Computed values

PBEsol on r²SCAN+rVV10 geometries predicts that a SrTiO3-based perovskite alloy with 4 Na on the Sr sublattice and 4 Nb on the Ti sublattice per 8 formula units (one SQS realization, zero-stress geometry, s.g. P1, a ≤ b ≤ c in pseudocubic notation) (remark: not checked against measurements) has an average a-axis dynamical effective charge of strontium of 2.42 e, a bb component of the Born effective charge tensor averaged over Sr sites of 2.49 e, an average dynamical effective charge of strontium in the c direction of 2.63 e, an average a-axis dynamical effective charge of sodium of 1.13 e, a bb component of the Born effective charge tensor averaged over Na sites of 1.13 e and an average dynamical effective charge of sodium in the c direction of 1.12 e.
PBEsol on r²SCAN+rVV10 geometries predicts that SrHfO3 perovskite (2 In_Hf + 1 O vacancy per 8 f.u.) (configuration: lowest-energy found, stress: none, space group: Pm, axes: pseudocubic (a ≤ b ≤ c)) (remark: not checked against measurements) has an average a-axis dynamical effective charge of strontium of 2.52 e, a bb component of the Born effective charge tensor averaged over Sr sites of 2.47 e, an average dynamical effective charge of strontium in the c direction of 2.49 e, an average a-axis dynamical effective charge of hafnium of 5.67 e, a bb component of the Born effective charge tensor averaged over Hf sites of 5.61 e and an average dynamical effective charge of hafnium in the c direction of 5.58 e.
PBEsol on r²SCAN+rVV10 geometries predicts that a (001) superlattice of perovskite SrTiO3 and LaScO3 (1 and 1 cation planes in turn, stress-free, space group Pc, pseudocubic axes a ≤ b) (remark: not checked against measurements) has an average a-axis dynamical effective charge of strontium of 2.52 e, a bb component of the Born effective charge tensor averaged over Sr sites of 2.52 e, an average dynamical effective charge of strontium in the c direction of 2.84 e, an average a-axis dynamical effective charge of lanthanum of 4.28 e, a bb component of the Born effective charge tensor averaged over La sites of 4.28 e and an average dynamical effective charge of lanthanum in the c direction of 3.86 e.